Simulation summary

Q: What does MACE-MPA-0+D3(BJ) (machine-learned potential) give for GdGa3O6 (Cm)?
A: The mean atomic volume is 12.3 A^3/atom.